## Zr6Co2Pd (Immm, #71)
r²SCAN results
nearest neighbours (Zr–Co): 2.51 Å
nearest neighbours (Zr–Pd): 2.78 Å

## PbMgOsO6 (P312)
r²SCAN results
nearest neighbours (Os–O): 1.86 Å
nearest neighbours (Mg–O): 2.04 Å
nearest neighbours (Pb–O): 2.45 Å

## K2BeSnF6 (P1, #1)
r²SCAN results
nearest neighbours (Be–F): 1.52 Å
nearest neighbours (Sn–F): 2.01 Å
nearest neighbours (K–F): 2.56 Å

## BaLa2Mg3 (P4/mmm, #123)
r²SCAN results
nearest neighbours (La–Mg): 3.44 Å
nearest neighbours (Ba–Mg): 3.78 Å